| Crystal | Space group | Case | Method | Remark | Directional harmonic mean hole mass ⟨1/mh*⟩⁻¹ [m₀] |
|---|---|---|---|---|---|
| SrCdF₄ | P4/mmm, no. 123 | - | LDA (VWN) | doubtful | 1.928 |
| HfGe₂Si₃N₈ | Cm, no. 8 | - | DFT-LDA | - | 0.688 |
| Na₂TaNbO₆ | R3, no. 146 | - | DFT (PBEsol) | doubtful | 4.599 |
| Janus SnSSe | P3m1 | sheet, 1 layer | PBE+D3(BJ) | - | 0.351 |